Compound; Space group; Case; Method; Volume [Å³/atom]
YP2; P6/mmm; -; MACE-MPA-0 (machine-learned potential); 19
Sr8RuIr3; Pm-3m; [111] axis strained uniaxially by +2%; HSE; 32